With r²SCAN, we obtain for Rh2NiGa [P4/mmm] a product of resistivity and electron mean free path along the least favourable axis of 14.6 ×10⁻¹⁶ Ω m² and a spin polarization P of the electric current of 5 %. With r²SCAN, we obtain for Ta4Rh3Pd9 [P-6m2] a product of resistivity and electron mean free path along the least favourable axis of 47.6 ×10⁻¹⁶ Ω m². Calculations on USn4Se7 [Cm] with r2SCAN+rVV10 yield a product of resistivity and electron mean free path along the least favourable axis of 654 ×10⁻¹⁶ Ω m² and a spin polarization P of the electric current of 87 %. With r²SCAN, we obtain for MgNiGa6 [R-3m] a product of resistivity and electron mean free path along the least favourable axis of 15.1 ×10⁻¹⁶ Ω m². With r²SCAN, we obtain for Au5SnSb2 [P2_1/m] a product of resistivity and electron mean free path along the least favourable axis of 21.8 ×10⁻¹⁶ Ω m². Calculations on Hf2NiRhCu2Al2 [P-4m2] with r²SCAN yield a product of resistivity and electron mean free path along the least favourable axis of 13.9 ×10⁻¹⁶ Ω m². With r²SCAN, we obtain for La4Zn7Ge6 [C2/m] a product of resistivity and electron mean free path along the least favourable axis of 51.3 ×10⁻¹⁶ Ω m². With r²SCAN, we obtain for Cu5Ge [C2/m] a product of resistivity and electron mean free path along the least favourable axis of 9.60 ×10⁻¹⁶ Ω m². With r²SCAN, we obtain for Ir2PtZn4 [Cmmm] a product of resistivity and electron mean free path along the least favourable axis of 21.7 ×10⁻¹⁶ Ω m². Calculations on Mg2Zn7 [R-3m] with r²SCAN yield a product of resistivity and electron mean free path along the least favourable axis of 18.0 ×10⁻¹⁶ Ω m². Calculations on NbW6Mo [P4/mmm] with r²SCAN yield a product of resistivity and electron mean free path along the least favourable axis of 11.6 ×10⁻¹⁶ Ω m². Calculations on La2TiPt3Ge4 [P-4m2] with r²SCAN yield a product of resistivity and electron mean free path along the least favourable axis of 100 ×10⁻¹⁶ Ω m². Calculations on Mg4InSn [P4/mmm] with r²SCAN yield a product of resistivity and electron mean free path along the least favourable axis of 28.5 ×10⁻¹⁶ Ω m². Calculations on Co5Ni2Rh2 [P-1] with r²SCAN yield a product of resistivity and electron mean free path along the least favourable axis of 9.58 ×10⁻¹⁶ Ω m² and a spin polarization P of the electric current of 52 %. With r²SCAN, we obtain for Sc6GaBi2 [P-62m] a product of resistivity and electron mean free path along the least favourable axis of 64.8 ×10⁻¹⁶ Ω m² and a spin polarization P of the electric current of -17 %. Calculations on CrCo2Ru [P4/mmm] with r²SCAN yield a product of resistivity and electron mean free path along the least favourable axis of 11.3 ×10⁻¹⁶ Ω m² and a spin polarization P of the electric current of -30 %.